Compound & System & Method & Remark & Result \\
\hline
a free-standing (111) film of 3 cation layers cut from polar orthorhombic (Pca21) HfO2 & polar axis c, 1×2 cell, with 1 × (O²⁻ added on the positive face and O²⁻ taken off on the negative face) per 90 Å² cell & PBEsol on r2SCAN+rVV10 geometries & not checked against measurements & energy change ΔE on adding charges to the faces of the bare film, per pair (negative if exothermic) -0.327 eV; ΔE_vac (P+ surface minus P− surface) 0.16 eV \\
a free-standing (112) film of 8 cation layers cut from tetragonal (P42/nmc) ZrO2 & indexed on a 3.6 × 3.6 × 5.2 Å cell, with 3 HCl taken up on each face per 37 Å² cell & LDA on r2SCAN+rVV10 geometries & not checked against measurements; the bare film is only metastable; it may have no barrier to the lower form; only metastable & binding energy per adsorbed HCl relative to the pristine film (negative for favorable binding) -1.928 eV \\
isolated slab with 6 metal-atom layers built from bulk ferroelectric Pca21 Hf0.5Zr0.5O2 in the (010) orientation & polar axis c, Hf and Zr in alternate planes, with 2 HCl taken up on each face per 27 Å² cell & PBEsol on r2SCAN+rVV10 geometries & not checked against measurements; the bare film is only metastable & binding energy per adsorbed HCl relative to the pristine film (negative for favorable binding) -1.737 eV \\